At the r²SCAN level, Mo₉Se₁₁ (space group P6₃/m) shows a volumetric mass density of 5.96 g/cm^3, an energy relative to competing phases of 52 meV/atom, a cohesive energy (E_coh) of 4.49 eV atom⁻¹ and a density of states at the Fermi energy of 0.45 per eV per atom.
According to r²SCAN, TaV2C (space group I4/mmm) has a volumetric mass density of 9.76 g/cm^3, an energy relative to competing phases of 32 meV/atom, a cohesive energy (E_coh) of 6.69 eV atom⁻¹ and a density of states at the Fermi energy of 0.60 per eV per atom.
At the r²SCAN+rVV10 level, δ-GaSe (space group P6₃mc) shows a volumetric mass density of 5.03 g/cm^3, an energy relative to competing phases of -90 meV/atom and a cohesive energy (E_coh) of 3.54 eV atom⁻¹. As measured, GaSe (phase not stated) has a density of 5.03 g/cm³ (298 K).
According to r²SCAN+rVV10, AgKTe₃Zr (space group P2₁/m) has a volumetric mass density of 5.62 g/cm^3, an energy relative to competing phases of -45 meV/atom and a cohesive energy (E_coh) of 3.88 eV atom⁻¹.
According to r²SCAN, alpha-AlCaF₅ has a volumetric mass density of 2.94 g/cm^3, an energy relative to competing phases of 5 meV/atom and a cohesive energy (E_coh) of 5.46 eV atom⁻¹.
According to r²SCAN, LiTaO2 (space group P63/mmc) has a volumetric mass density of 9.63 g/cm^3, an energy relative to competing phases of -28 meV/atom and a cohesive energy (E_coh) of 6.39 eV atom⁻¹.
At the r²SCAN+rVV10 level, SrFe2P2 (space group I4/mmm) shows a volumetric mass density of 4.97 g/cm^3, an energy relative to competing phases of -83 meV/atom, a cohesive energy (E_coh) of 4.58 eV atom⁻¹ and a density of states at the Fermi energy of 0.14 per eV per atom.
At the r²SCAN level, In₂Li₅Mg (space group R3̄m) shows a volumetric mass density of 3.25 g/cm^3, an energy relative to competing phases of 6 meV/atom, a cohesive energy (E_coh) of 2.09 eV atom⁻¹ and a density of states at the Fermi energy of 0.32 per eV per atom.
According to r²SCAN+rVV10, Sn3WO6 (space group C2/c) has a volumetric mass density of 6.54 g/cm^3, an energy relative to competing phases of 160 meV/atom and a cohesive energy (E_coh) of 5.26 eV atom⁻¹.
At the r²SCAN+U level, Li2WO4 (space group Fd-3m) shows a volumetric mass density of 5.76 g/cm^3 and an energy relative to competing phases of 20 meV/atom.
According to r²SCAN, Co₂GeTi (space group Fm3̄m) has a volumetric mass density of 8.11 g/cm^3, an energy relative to competing phases of -51 meV/atom, a cohesive energy (E_coh) of 4.99 eV atom⁻¹ and a density of states at the Fermi energy of 0.20 per eV per atom.
At the r²SCAN+U level, AgCu₆Mo₅O₂₄V (space group P1) shows a volumetric mass density of 4.52 g/cm^3 and an energy relative to competing phases of 16 meV/atom.
According to r²SCAN, Mg5SeS4 (space group I4/mmm) has a volumetric mass density of 3.00 g/cm^3, an energy relative to competing phases of 13 meV/atom and a cohesive energy (E_coh) of 3.91 eV atom⁻¹.
According to r²SCAN, C₂N₃Sc₈ (space group C2/m) has a volumetric mass density of 3.61 g/cm^3, an energy relative to competing phases of 23 meV/atom, a cohesive energy (E_coh) of 6.02 eV atom⁻¹ and a density of states at the Fermi energy of 0.31 per eV per atom.
At the GGA-PBEsol level, BaPdSi (space group P2₁3) shows a volumetric mass density of 6.20 g/cm^3, an energy relative to competing phases of -99 meV/atom and a density of states at the Fermi energy of 0.23 per eV per atom.
At the r²SCAN+U+rVV10 level, α-MnMoO₄ shows a volumetric mass density of 4.19 g/cm^3 and an energy relative to competing phases of 48 meV/atom. As measured, it has a density of 4.05 g/cm³ (α, 297 K, pycnometry).
According to r²SCAN+rVV10, In5SnSb3Te (space group C2221) has a volumetric mass density of 5.60 g/cm^3, an energy relative to competing phases of 9 meV/atom and a cohesive energy (E_coh) of 2.96 eV atom⁻¹.
At the r²SCAN+rVV10 level, As₂CsRh₂ (space group I4/mmm) shows a volumetric mass density of 6.92 g/cm^3, an energy relative to competing phases of -138 meV/atom, a cohesive energy (E_coh) of 4.43 eV atom⁻¹ and a density of states at the Fermi energy of 0.28 per eV per atom.
At the r²SCAN level, Al₄AuErGe₂ (space group R3̄m) shows a volumetric mass density of 6.56 g/cm^3, an energy relative to competing phases of -27 meV/atom and a density of states at the Fermi energy of 0.17 per eV per atom.
At the r²SCAN level, WC-type NNb shows a volumetric mass density of 8.18 g/cm^3, an energy relative to competing phases of 5 meV/atom and a density of states at the Fermi energy of 0.084 per eV per atom. In experiments on NNb (fcc, Fm-3m), the density is 8.4 g/cm³ (298 K).
At the r²SCAN+rVV10 level, AsCdPSi (space group I2₁2₁2₁) shows a volumetric mass density of 4.58 g/cm^3, an energy relative to competing phases of 6 meV/atom and a cohesive energy (E_coh) of 3.42 eV atom⁻¹.
At the r²SCAN level, Ba₃O₅Ti (space group I4/mcm) shows a volumetric mass density of 5.64 g/cm^3, an energy relative to competing phases of -7 meV/atom and a cohesive energy (E_coh) of 5.95 eV atom⁻¹.
According to r²SCAN, Ca₅N₅P (space group Pbcm) has a volumetric mass density of 3.13 g/cm^3, an energy relative to competing phases of -32 meV/atom and a cohesive energy (E_coh) of 4.62 eV atom⁻¹.
According to r²SCAN+rVV10, cristobalite-type AsBO₄ has a volumetric mass density of 3.71 g/cm^3, an energy relative to competing phases of -44 meV/atom and a cohesive energy (E_coh) of 5.28 eV atom⁻¹. Measurements on it find a density of 3.64 g/cm³ (tetragonal, 298 K).